We ran DFT (PBEsol) on a neutral O vacancy (6-fold site) in hexagonal La2O3 (P-3m1) (30-atom cell, La-rich) and found that its formation energy E<sub>f</sub> is 0.6 eV.
We ran DFT (PBEsol) on a neutral Ga-on-Cr antisite in CrGaO3 (R3c) (40-atom cell) and found that its calculated largest energy gap near the Fermi level is 1.482 eV and its calculated E<sub>gap</sub> (HOMO-LUMO) is 1.482 eV.